(100)-oriented pyrite PdSe2 surface, 6.2 Å thick layer / PBEsol / mean distance to the nearest neighbour: 2.464 Å / distance between the film's outermost nuclei: 4.631 Å / shortest distance between two atoms: 2.438 Å
(010)-oriented AlGaO3 surface in Cc, 5.6 Å thick layer / r2SCAN / mean distance to the nearest neighbour: 1.714 Å / distance between the film's outermost nuclei: 4.236 Å / shortest distance between two atoms: 1.676 Å
CuAl, (11-20)-oriented film, thickness ≈ 8 Å, indexed as {110} in the underlying cubic cell, Ag substituted for the outermost Cu / PBEsol / mean distance to the nearest neighbour: 2.584 Å / height between the outermost atoms: 7.111 Å / distance from a replaced site to the nearest atom of the rest of the film: 2.586 Å
(10-10)-oriented Ni2Ge surface in P6_3/mmc, 3.4 Å thick layer / PBEsol / mean distance to the nearest neighbour: 2.329 Å / distance between the film's outermost nuclei: 2.297 Å / shortest distance between two atoms: 2.241 Å
MnCrAs2, (010)-oriented film, thickness: approx. 12 Å, indexing: ordered cell, substitution: Fe for outermost Cr / PBEsol / mean distance to the nearest neighbour: 2.329 Å / height between the outermost atoms: 10.62 Å / distance from a replaced site to the nearest atom of the rest of the film: 2.252 Å
(110)-oriented rock-salt LaTe surface, 9.0 Å thick layer / r2SCAN / mean distance to the nearest neighbour: 3.175 Å / distance between the film's outermost nuclei: 7.149 Å / shortest distance between two atoms: 3.096 Å
(0001)-oriented Au3Sc surface in P6_3/mmc, 9.6 Å thick layer / PBE / mean distance to the nearest neighbour: 2.884 Å / distance between the film's outermost nuclei: 7.263 Å / shortest distance between two atoms: 2.848 Å
(110)-oriented body-centered cubic Mo surface, 13.4 Å thick layer / PBE / mean distance to the nearest neighbour: 2.680 Å / distance between the film's outermost nuclei: 10.99 Å / shortest distance between two atoms: 2.651 Å